Calculated properties

- 3C-SiC (space group F-43m) doped with 1.5×10²¹ cm⁻³ O occupying 3.12% of the Si sites, neutral dopant superlattice, r2SCAN cell parameters of the undoped host, mm2 (C_2v) symmetry at the dopant, SOC excluded: TASK on r2SCAN geometries (remark: not checked against measurements) magnetic moment per impurity atom 2 μ_B, O local moment 0.14 μ_B, magnetic moment on the nearest neighbors of O 0.85 μ_B
- 3C-SiC (space group F-43m) doped with 1.5×10²¹ cm⁻³ Zn occupying 3.12% of the C sites, periodic dopants in the neutral charge state, lattice vectors of the r2SCAN-relaxed undoped host, spin-orbit effects omitted: HSE06 on r2SCAN geometries (remark: not checked against measurements) magnetic moment per impurity atom 2 μ_B, Zn local moment 0.40 μ_B, magnetic moment on the nearest neighbors of Zn 0.44 μ_B
- InAs (F-43m) with Mn on 3.12% of the In sites (5.6×10²⁰ cm⁻³), periodic array of neutral dopants, at the undoped r2SCAN+rVV10 lattice, no spin-orbit coupling: TASK on r2SCAN geometries (remark: not checked against measurements) magnetic moment per impurity atom 4.12 μ_B, Mn local moment 4.36 μ_B, magnetic moment on the nearest neighbors of Mn -0.25 μ_B
- rutile GeO2 (P42/mnm) doped with Nb on 4.17% of the Ge sites (1.5×10²¹ cm⁻³), periodic dopants in the neutral charge state, lattice vectors of the r2SCAN-relaxed undoped host, spin-orbit effects omitted: TASK on r2SCAN geometries (remark: not checked against measurements) magnetic moment per impurity atom 1 μ_B, Nb local moment 0.82 μ_B, magnetic moment on the nearest neighbors of Nb -0.12 μ_B